First-principles data

| formula | space group | case | method | remark | result |
|---|---|---|---|---|---|
| Cu$_4$BeZnGe$_2$Se$_6$Te$_2$ | Pm, monoclinic | +1.6% equibiaxial strain in (001), other strain components zero | r²SCAN | - | E$_{strained}$ − E$_{unstrained}$ 5.040 meV atom⁻¹; average in-plane stress (tensile positive) 2.305 GPa |
| B4NP2As | Pmm2 | - | SevenNet-l3i5 (machine-learned potential) | doubtful: it relaxed to a cell whose proportions differ from the given one's by over 8%; without LO-TO splitting | highest Γ-point phonon frequency 940 cm⁻¹ |